Simulation summary

Calculations on NiPdAuZn (Pmmm) with HISS (remark: doubtful: the cell isn't fully relaxed) yield a magnetization M of 0.24 μB/atom.
With HSE06, we obtain for a neutral N vacancy in Zr5Si3N (P-31m) (54-atom cell) a D(E) averaged from about 0.4 eV below to about 0.4 eV above EF of 0.356 states/eV per atom.